[HSE06@PBE] niobium(V) oxide in Pmm2, +3% biaxial strain in the (001) plane: computed minimum direct band gap = 3.735 eV; vs experiment: unstrained Nb2O5 (orthorhombic, Pbam): band gap 3.5 eV
[r²SCAN] Y2HfSiO7 in Cm: computed minimum direct band gap = 5.329 eV
[PBE] GeTiO3 in Pm-3m: computed minimum direct band gap = 2.152 eV
[HSE06@PBE] HfZr3O8 in P-4m2, +1.5% biaxial strain in the (001) plane: computed minimum direct band gap = 5.985 eV
[LDA] yttrium orthoaluminate in R-3c, +1% biaxial strain in the (0001) plane: computed minimum direct band gap = 5.035 eV
[GW (G₀W₀@PBE)] HfZrS3Se in P3m1, +1.2% biaxial strain in the (0001) plane: computed minimum direct band gap = 2.039 eV
[PBE] BiSbSeTe2, sheet, +4.5% uniaxial strain in its plane, at right angles to a shortest lattice vector: computed minimum direct band gap = 0.737 eV
[HSE06@PBE] In4GaAlN6 in Cm, -1.2% uniaxial strain along [100]: computed minimum direct band gap = 1.592 eV